Computed values

crystal	space group	functional	average volume per atom [Å3/atom]
NbVF6	I4/mmm, no. 139	DFT (PBEsol)	15.7